Computed values

wurtzite InSb(10-10) slab, film 16.2 angstroms in thickness by HSE06 -> electron affinity (EA) 4.0 eV; vs measured: InSb (zincblende, F-43m): electron affinity = 4.59 eV (298 K)
Ga3P2As(11-20) slab in P3m1, No. 156, film 5.8 angstroms in thickness by HSE06@PBE -> electron affinity (EA) 4.8 eV
MoTe4Br in P-1, No. 2, 2D slab, 1-layer by r²SCAN+D3(BJ) -> electron affinity (EA) 4.0 eV
AlSb (aluminum antimonide), (110) face, film 6.5 angstroms in thickness by HSE06+D3(BJ) -> electron affinity (EA) 5.0 eV; vs measured: electron affinity = 3.65 eV (single crystal, (110) face, photoelectric threshold minus gap)
HfZrSe4 (hafnium zirconium selenide) in P21/m, No. 11, 2D slab, 1-layer by PBE -> electron affinity (EA) 5.1 eV
ferroelectric LiNbO3 in R3c, (11-20) surface, 5.1 Å film by PBEsol -> electron affinity (EA) 2.8 eV; vs measured: LiNbO3 (R3c): electron affinity = 1.5 eV
ZnSiO3 in C2/m, (100) surface, 11.8 Å film by PBE -> electron affinity (EA) 5.0 eV
WSeTe in P-3m1, No. 164, 2D slab, 1-layer by HSE06@PBE (remark: doubtful) -> electron affinity (EA) 3.6 eV
Al3PAsSb(010) slab in Imm2, No. 44, film 4.1 angstroms in thickness by HSE06 -> electron affinity (EA) 3.4 eV
MoSSe, 2D slab by PBEsol (remark: doubtful) -> electron affinity (EA) 4.4 eV
Ga2PSb(100) slab in Pmn21, No. 31, film 8.3 angstroms in thickness by HSE03 -> electron affinity (EA) 3.7 eV
BaSrCl4 (barium strontium chloride) in P4/mmm, No. 123, (101) face, film 8.2 angstroms in thickness by HSE06@PBE -> electron affinity (EA) 1.6 eV
ScCoTe in F-43m, (110) surface, 6.4 Å film by PBE -> electron affinity (EA) 3.5 eV
Pb3S2Se(001) slab in Immm, No. 71, film 12.7 angstroms in thickness by PBEsol -> electron affinity (EA) 3.6 eV
Ge2Si3(001) slab in C2/m, No. 12, d_slab = 10.6 Å, hydrogen termination by PBEsol -> electron affinity (EA) 3.7 eV
Ga3Al2P5 (gallium aluminum phosphide) in Cm, No. 8, (010) face, film 7.7 angstroms in thickness by HSE06@PBE -> electron affinity (EA) 4.0 eV